First-principles data

HSE06 run on Na4Cd4P2BiSb [Pm, no. 6] (remark: doubtful: it includes the strain energy of another functional's geometry) finished: mixing energy relative to Na2Cd2PSb and Na2Cd2PBi in the R3m structure = 2.320 meV per atom